First-principles data

Crystal; Symmetry; Theory; Result; lab value
monoclinic Ga3N3V4Zr2; C2/c; r2SCAN meta-GGA; "stiffness coefficient c44 115 GPa; stiffness coefficient c55 115 GPa; stiffness coefficient c66 114 GPa; stiffness coefficient c15 -2.2 GPa; stiffness coefficient c25 -5.1 GPa; stiffness coefficient c35 1.6 GPa"; -
orthorhombic Ca3MgPd3; Cmcm; r2SCAN meta-GGA; bulk elastic modulus 56 GPa; -
tetragonal Fe3O6Rb5; I-42d; r²SCAN+U; "electron effective mass in the ab plane 0.66 mₑ; electron m* (∥ c) 1.5 mₑ"; -
monoclinic AgPdZn4; C2/m; r2SCAN meta-GGA; "stiffness coefficient c11 162 GPa; stiffness coefficient c12 111 GPa; stiffness coefficient c13 81.3 GPa; stiffness coefficient c22 121 GPa; stiffness coefficient c23 117 GPa; stiffness coefficient c33 152 GPa"; -
tetragonal FeIrTi4; P4/mmm; r2SCAN meta-GGA; interstitial electron count per f.u. 0.14; -
cubic AlCuNiZr; F-43m; r2SCAN meta-GGA; "small-sphere absorption in water over the 400–700 nm range 13 μm²/μm³; small-sphere absorption in water over the 700–1350 nm range 5.9 μm²/μm³"; -
Cs3Na2SnP3; Cmce; r²SCAN+rVV10; valence-band separation Ev1 − Ev2 0.00 eV; -
cubic Mn2U; Fd-3m; r2SCAN meta-GGA; "G 66.1 GPa; E-modulus 150 GPa; Poisson ratio (ν) 0.13; volumetric mass density 11.8 g/cm^3; hydrostatic bulk modulus 68.1 GPa; universal anisotropy 0.01"; density = 12.57 g/cm³ (C15)
monoclinic CuEu2H4O12S2; P2_1/c; r²SCAN+U; ΔHf -1.9 eV per atom; -
rhombohedral Ag3CrF6; R-3c; r²SCAN+U; "average Bader charge of Ag 0.81 e; average Bader charge of Cr 2.03 e; average Bader charge of F -0.74 e"; -
trigonal CuSb2Zn; P-3m1; r2SCAN meta-GGA; worst-axis resistivity scaling figure of merit ρ0 × λ 9.62 ×10⁻¹⁶ Ω m²; -
rhombohedral Al4C3; R-3m; r2SCAN meta-GGA; r2SCAN gap without SOC 1.70 eV; band gap = 3.0 eV (approximate value)